Simulation summary

We ran GGA-PBEsol on O diffusion along the Σ9 (221)[1-10] STGB in bcc W (remark: the same calculation in r2SCAN missed its lab check) and found that its segregation energy from its most stable site in bulk W (negative if bound) is -3.47 eV.